First-principles data

## HfO2(001) (monoclinic, aminated, 3.8 bridging NH2 + 3.8 bridging OH per nm²), surface Hf atom (bonded to 5 O and N; 1.3 Å below the surface's top heavy atom; one of 4 alike)
HSE06 ΔSCF on r2SCAN+rVV10 geometries results
remark: its lab check passed, but had no case like this; the surface is metastable, as it has a lower form; less sure for a transition metal in a compound
core-level Hf 4f7/2 binding-energy shift (relative to the substrate's own line): -0.20 eV